{"compound": "copper indium gallium telluride (Cu3In2GaTe6)", "space_group": "#8", "method": "PBEsol+D3", "remark": "doubtful: it includes the strain energy of another functional's geometry", "mixing energy relative to CuGaTe2 and CuInTe2 in the R3m structure [meV per atom]": -0.606}